Formula, Symmetry, System, Theory, Result
MgZn3Te4, "P-43m, No. 215", -, GGA-PBEsol, heat of formation -0.49 eV/atom
Hf4AsSnN2, "P-6m2, No. 187", -, LDA, average DOS within approximately ±0.2 eV of the Fermi level 0.298 states/eV per atom
Sr2AlO4, I4/mmm, -, LDA, heat of formation -3.10 eV/atom
Y3SiC, "Pm-3m, No. 221", -, LDA, average DOS within approximately ±0.2 eV of the Fermi level 0.395 states/eV per atom
HZnOF, "Pnma, No. 62", -, GGA-PBEsol, calculated direct band gap 2.608 eV
Ni2CuSn, "I4/mmm, No. 139", -, LDA, average DOS within approximately ±0.2 eV of the Fermi level 0.577 states/eV per atom; mean carrier speed at the Fermi energy 5.183 10⁵ m/s
Ti4Bi2SbAs5, "Pm, No. 6", -, r²SCAN, heat of formation -0.44 eV/atom
ScAuO2, "P63/mmc, No. 194", "(0001) biaxial strain, ε_∥ = +1%, ε_⊥ = 0", AM05, harmonic mean of the directional hole effective masses 0.671 m₀